First-principles data

We ran r²SCAN+rVV10 on a shorted capacitor of wurtzite AlN (0001) between SrO-ended SrMoO3(001) electrodes (8 cation planes thick, cubic perovskite SrMoO3 strained to fit the film, single domain, at the interface that the polarization points away from) (remark: not checked against measurements; an electrode reconstructed; an interface reacted) and found that its N(film)–Sr(electrode) contacts per unit interface area is 22.7 per nm², its shortest N(film)–Sr(electrode) distance is 2.55 angstrom, its average contact length d_avg from nitrogen in the film to strontium in the electrode is 2.81 angstrom, its Al(film)–Sr(electrode) contacts per unit interface area is 16.0 per nm², its shortest Al(film)–Sr(electrode) distance is 2.91 angstrom and its average contact length d_avg from aluminum in the film to strontium in the electrode is 3.22 angstrom.